## zirconium(IV) selenide, nanosheet
PBEsol results
average two-dimensional elastic modulus E2D: 64.58 N/m